DFT results

We ran r²SCAN on rhombohedral Sc₃C₂ [R-3m] (element: Sc) and found that its avg. screening shift (Sc 2p3/2) is 0.83 eV. When monoclinic FeSc₂Si₂ [C2/m] is calculated with r²SCAN, the highest magnetic moment on any atom is 1.91 Bohr magnetons, the volume magnetization μ0M is 0.00 T, the Fermi-level spin polarization magnitude is 0.00 % and the E(lowest non-FM order) − E(FM) is -70 meV per magnetic atom. When Be5Te3Se2 [I-4m2] is calculated with r²SCAN, the κ_lat along the a axis at room temperature from the phonon Boltzmann equation in r2SCAN is 41.85 W/(m K), the κL along b at room temperature (r2SCAN, phonon BTE) is 41.85 W/(m K), the phonon thermal conductivity along the c axis at room temperature from r2SCAN Boltzmann transport calculations is 22.37 W/(m K), the cutoff MFP giving half of the total lattice thermal conductivity at room temperature by the BTE with the r2SCAN meta-GGA is 116.9 nm, the average lattice thermal conductivity κL at room temperature without isotope scattering (Boltzmann transport equation, r2SCAN) is 48.12 W/(m K) and the four-phonon contribution to the total scattering rate of heat-carrying phonons at room temperature (BTE, r2SCAN) is 6.2 %. We ran r²SCAN on cubic MgLa₃O [Pm-3m] and found that its bandwidth of hyperbolic dispersion is 0.00 eV, its CIELAB chroma C*ab is 7, its color coordinate L* is 85.4, its color coordinate a* is -2, its b* value is 6 and its minimum principal-axis plasma energy ħω_p,min is 4.38 eV. When triclinic FeB₂O₄ [P-1] is calculated with r2SCAN+U, the cell volume per atom is 8 Å^3/atom. When Zr5Si3 [I4/mcm] is calculated with r²SCAN, the ρλ product is 23.7 10⁻¹⁶ Ω m², the ρλ along the best axis is 13.5 10⁻¹⁶ Ω m², the ρ × λ (worst-case axis) is 38.1 10⁻¹⁶ Ω m² and the charge-current spin polarization Pj (majority spin positive) is 0.00 %. We ran Boltzmann equation in r2SCAN+rVV10 on tetragonal V₈O [P4₂/mnm] and found that its coherence fraction κC/(κP + κC) at room temperature from r2SCAN BTE calculations is 1.00 % and its mean fractional phonon linewidth at room temperature from r²SCAN Boltzmann transport calculations is 0.30 %. When AlSiCN [P3m1] is calculated with r²SCAN, the magnetic moment is 0.0 Bohr magnetons per atom. When normal spinel In₂MgO₄ is calculated with r2SCAN+rVV10, the mean refractive index change per unit pressure is -2.25 10⁻³ per GPa, the maximum stress-optic constant C is 3.50 per TPa, the maximum M2 (longitudinal acoustic mode) is 1.10 10⁻¹⁵ s³/kg and the maximum n⁷p²/(ρv) for Brillouin scattering is 21.3 10⁻⁹ m² s/kg. We ran Boltzmann equation in r2SCAN on orthorhombic TiGd₂O₅ (remark: without scattering by spins) and found that its ratio of maximum to minimum directional lattice thermal conductivity at room temperature from the Boltzmann transport equation with the r2SCAN functional is 1.78, its lattice thermal conductivity along the least conductive direction at room temperature (r2SCAN) is 5.25 W/(m K) and its BTE-calculated mean phonon thermal conductivity κph at room temperature using the r²SCAN functional is 6.71 W/(m K). When the tetragonal ZnCN₂(102) surface [P4₂/mmc] is calculated with r²SCAN, the specific surface energy is 0.5 J/m². We ran AMSET without the carriers' screening of phonons (r2SCAN's bands fitted to HSE06's, with spin-orbit coupling) on MgCdSi2P4 [I-4] and found that its electron mobility at 600 K (AMSET) is 95 cm² V⁻¹ s⁻¹, its peak n-type thermoelectric power factor S²σ at 600 K from AMSET is 21.7 μW/(cm K²), its S (AMSET, ne = 10¹⁹ cm⁻³, T = 600 K) is -274 uV/K, its peak dimensionless figure of merit for electron carriers at 600 K with an assumed phonon thermal conductivity κph is 0.46, its μe (AMSET, 600 K, second-best axis) is 106 cm² V⁻¹ s⁻¹ and its Fröhlich scattering rate for electrons in the pristine material at 600 K is 43.9 per ps. When Zr4Tc [I4/m] is calculated with r²SCAN, the ρ is 7.29 g cm⁻³, the energy relative to competing phases is -11 meV per atom, the atomization energy per atom is 6.00 eV per atom and the N(EF) is 0.97 per eV per atom. When CuGa3As2Se2 [P-4m2] is calculated with HSE06, the theoretical electronic band gap is 0.9 eV. We ran r2SCAN with independent particles and r2SCAN's gap on triclinic BiYCaSrO₆ [P-1] (gap: own, wavelength: 589, thickness: 500) and found that its difference in optical absorption threshold between polarizations is 0.03 eV, its linear absorption coefficient at a wavelength of 589 nm is 0.00 per μm, its maximum theoretical power conversion efficiency (PCE) of a solar absorber layer 500 nm thick is 3.0 %, its ε∞ (IPA) is 4.29 and its Abbe no. is 11.9. When Ba3Ti2O7 [I4/mmm] is calculated with DD-r2SCANH with spin-orbit coupling, the theoretical electronic band gap is 3.9 eV. We ran HSE06 on Zr2Se3S3 [Pm] and found that its theoretical electronic band gap is 1.3 eV. When hexagonal BiSc₂As [P6₃/mmc] is calculated with r2SCAN+rVV10, the ρ is 6.61 g cm⁻³, the energy relative to competing phases is 14 meV per atom, the atomization energy per atom is 4.73 eV per atom and the N(EF) is 0.24 per eV per atom. We ran HSE06 on 10H-SiC [P3m1] and found that its magnetic moment is 0.0 Bohr magnetons per atom. We ran strained cells' levels (r2SCAN, without spin-orbit coupling) on monoclinic W₃Ca₂O₈ [Cm] and found that its DP constant for holes is 1.6 eV. When orthorhombic Hf₂Sr₃O₇ [Cmc2₁] is calculated with r²SCAN, the cell volume per atom is 15 Å^3/atom. We ran r2SCAN+U on trigonal CoLi₂O₂ [P-3m1] and found that its ρ is 4.07 g cm⁻³ and its energy relative to competing phases is 6 meV per atom. When orthorhombic NbI₂Cl₂ [Immm] is calculated with r2SCAN+rVV10, the κ_lat along the a axis at room temperature from the phonon Boltzmann equation in r2SCAN is 4.22 W/(m K), the κL along b at room temperature (r2SCAN, phonon BTE) is 0.97 W/(m K), the phonon thermal conductivity along the c axis at room temperature from r2SCAN Boltzmann transport calculations is 0.83 W/(m K), the cutoff MFP giving half of the total lattice thermal conductivity at room temperature by the BTE with the r2SCAN meta-GGA is 24.1 nm, the average lattice thermal conductivity κL at room temperature without isotope scattering (Boltzmann transport equation, r2SCAN) is 2.02 W/(m K) and the four-phonon contribution to the total scattering rate of heat-carrying phonons at room temperature (BTE, r2SCAN) is 17.6 %. We ran r2SCAN+rVV10, from the Fermi surface on CeMg2Si2-type Pd₂BaAs₂ and found that its ⟨ωp⟩ is 4.21 eV. When GdAu [Pm-3m] is calculated with r²SCAN, the highest magnetic moment on any atom is 7.18 Bohr magnetons, the volume magnetization μ0M is 0.00 T, the Fermi-level spin polarization magnitude is 0.00 % and the E(lowest non-FM order) − E(FM) is -29 meV per magnetic atom. We ran r²SCAN on hexagonal TaHf₂B₆ [P6/mmm] and found that its ρ is 11.58 g cm⁻³, its energy relative to competing phases is 14 meV per atom and its N(EF) is 0.18 per eV per atom. We ran r2SCAN+rVV10 on monoclinic TiSe₃ [P2₁/m] and found that its ΔHf is -1.0 eV per atom. When the (10-14) surface of YNi3 [R-3m] is calculated with r²SCAN, the specific surface energy is 1.9 J/m². When the tetragonal CuLaOTe(102) surface [P4/nmm] is calculated with r²SCAN, the valence band maximum below the vacuum level is 3.6 eV. We ran HSE06 on tetragonal GaScZnO₄ [P4₁22] and found that its theoretical smallest direct band-gap energy Eg,dir is 5.12 eV. When cubic Ag₄SO₄Te [P2₁3] is calculated with r²SCAN, the ΔHf is -0.8 eV per atom. We ran r²SCAN on Bi2GeTe4 [R3m] and found that its electron-phonon coupling strength calculated with r2SCAN at a hole concentration of 0.05 per atom is 0.282, its ω_log (r2SCAN, 0.05 holes/atom) is 8.1 meV, its superconducting critical temperature Tc at a hole doping of 0.05 per atom (anisotropic theory, r2SCAN) is 0.0 K and its superconducting Tc at 0.05 holes/atom (r2SCAN) is 0.0 K.